{"formula": "CaPbHfTiO6", "sg": "#6", "case": "at 6 gigapascals", "xc": "WC", "remark": "doubtful: the cells may differ in a second way, such as a distortion that only some of them made, so their differences needn't come from the stated change", "CBM effective mass [mₑ]": 0.95}
{"formula": "GeSn2N4", "sg": "#6", "xc": "GGA-PBE", "CBM effective mass [mₑ]": 0.14}
{"formula": "GeSi2O6", "sg": "#5", "case": "under uniaxial strain of +2.4% in the [100] direction", "xc": "GGA-PBEsol", "CBM effective mass [mₑ]": 0.53}
{"formula": "21R-SiC", "sg": "#160", "case": "+4.5% shear, axes [0001] and [1-100]", "xc": "GGA-PBEsol", "CBM effective mass [mₑ]": 0.45, "experiment": "unstrained SiC (phase not stated): electron mass = 0.6 m_e (mean value)"}
{"formula": "ordered Hf0.5Zr0.5O2", "sg": "#115", "xc": "r²SCAN", "CBM effective mass [mₑ]": 0.92}
{"formula": "BiSb3Se3Te3", "sg": "#160", "xc": "PBE+D3", "remark": "doubtful: the gap is so narrow that the bands may be inverted", "CBM effective mass [mₑ]": 0.10}
{"formula": "ordered Hf0.75Zr0.25O2", "sg": "#115", "case": "biaxial ε∥ = +1%, (110) plane", "xc": "GGA-PBE", "CBM effective mass [mₑ]": 1.08}
{"formula": "Sr2ZrSnO6", "sg": "I4/m", "case": "-0.75% biaxial strain in the (001) plane", "xc": "GGA-PBEsol", "CBM effective mass [mₑ]": 0.51}
{"formula": "M'-type YTaO4", "xc": "GGA-PBEsol", "remark": "doubtful: the result may have an error that comes from the set-up or the analysis", "CBM effective mass [mₑ]": 1.71}
{"formula": "Ti2Pt2GeSi", "sg": "#160", "case": "+2% (11-20) biaxial strain, out-of-plane dimension fixed", "xc": "optB88-vdW", "remark": "doubtful", "CBM effective mass [mₑ]": 0.55}
{"formula": "AlCl3", "sg": "#148", "xc": "r²SCAN+rVV10", "CBM effective mass [mₑ]": 1.28}
{"formula": "Mo2SSe3", "case": "sheet, +0.75% biaxial strain in its plane", "xc": "GGA-PBEsol", "CBM effective mass [mₑ]": 0.52}
{"formula": "Sn4S5Se3", "sg": "Cm", "case": "-0.8% uniaxial strain along [100]", "xc": "GGA-PBEsol", "CBM effective mass [mₑ]": 0.36}
{"formula": "In2GaYN4", "sg": "#6", "xc": "TASK", "CBM effective mass [mₑ]": 0.17}
{"formula": "Ta2O5", "sg": "#65", "case": "biaxial ε∥ = -0.5%, (001) plane", "xc": "rev-vdW-DF2", "remark": "doubtful", "CBM effective mass [mₑ]": 0.40}
{"formula": "BaPbTi2O6", "sg": "#25", "case": "in the BaPbZr2O6 lattice", "xc": "MS2", "remark": "doubtful", "CBM effective mass [mₑ]": 0.95}